DFT results

Y4ZrCu5 (space group P4/mmm, #123)
functional: DFT-r2SCAN
mean Y Bader volume: 16.7 Å3
mean Zr Bader volume: 16.1 Å3
mean Cu Bader volume: 23.5 Å3

Zr3Ni2Zn9 (space group Immm, #71)
functional: DFT-r2SCAN
mean Zr Bader volume: 15.2 Å3
mean Ni Bader volume: 14.1 Å3
mean Zn Bader volume: 15.4 Å3